compound; symmetry; system; method; remark; E_surf [J m⁻²]; experimental value
pyrite-type PdSe2 (010) surface; -; 6.3 Å thin film; PBE; doubtful: it includes the strain energy of another functional's geometry; 0.00; -
MoTi (010) surface; Cmmm, #65; 11.7 Å thin film; PBEsol; doubtful: it includes the strain energy of another functional's geometry; 2.39; -
ZrCs2PAs (010) surface; Immm, #71; 8.0 Å thin film; PBE; -; 0.27; -
MnLaSi2 (001) surface; Cmcm, #63; 4.0 Å thin film; PBEsol; -; 1.59; -
Ti (10-10) surface; P6/mmm, #191; 16.7 Å thin film; PBE; -; 2.09; Ti (P63/mmc): mean surface energy 1.7 J/m²
m-HfO2 (001) surface; -; 7.9 Å thin film; SevenNet-l3i5 (machine-learned potential); -; 1.22; -
SnIn (010) surface; C2/m, #12; 9.9 Å thin film; optB88-vdW; doubtful: it includes the strain energy of another functional's geometry; 0.45; -
alpha-Zr (10-10) surface; P6_3/mmc, #194; 5.5 Å thin film; PBE; doubtful: it includes the strain energy of another functional's geometry; 1.69; Zr (α (hcp), P63/mmc): mean surface energy 1.9 J/m²
TaMo3N4; C2/m; (010) surface, 7.2 Å film; PBEsol; -; 2.76; -
TlCsP2S6 (100) surface; Imm2, #44; 7.1 Å thin film; PBEsol; -; 0.09; -
fcc Al (001) surface; -; 6.0 Å thin film; MS2; doubtful: it includes the strain energy of another functional's geometry; 1.08; Al (fcc, Fm-3m): mean surface energy 1.1 J/m²
HfSe; P-6m2; (11-20) surface, 3.5 Å film; PBEsol; -; 1.38; -
InGaSbBi (11-20) surface; R3m, #160; 9.1 Å thin film; PBEsol; -; 0.36; -
wurtzite MgTe; P63mc; (10-10) surface, 8.0 Å film; PBE+D3(BJ); doubtful: it includes the strain energy of another functional's geometry; 0.42; -
TiO2 (10-11) surface; P3_121, #152; 7.8 Å thin film; PBEsol; doubtful: it includes the strain energy of another functional's geometry; 0.29; TiO2 (rutile, P42/mnm): mean surface energy 2.2 J/m² (surface enthalpy)
Al2Ru (110) surface; I4/mmm, #139; 13.4 Å thin film; PBE; -; 1.72; -